Calculated properties

Ni2Pd5 intermetallic (space group I4/mmm) by r2SCAN meta-GGA → D_calc 11.21 g/cm3, energy relative to the most stable decomposition products 27 meV per atom, atomization energy per atom 4.25 eV atom⁻¹, electronic DOS g(EF) 1.09 per eV per atom
WMo3Se2S6 (space group P3m1), (0001) face by r2SCAN+rVV10 → surface energy per unit area 0.19 J m⁻²
RbCo2Sb2 (rubidium cobalt antimonide) (space group I4/mmm) by r2SCAN meta-GGA → D_calc 5.76 g/cm3, energy relative to the most stable decomposition products 167 meV per atom, atomization energy per atom 3.16 eV atom⁻¹, electronic DOS g(EF) 0.38 per eV per atom
ScRh2In intermetallic (space group I4/mmm), (103) face by r2SCAN meta-GGA → surface energy per unit area 1.77 J m⁻²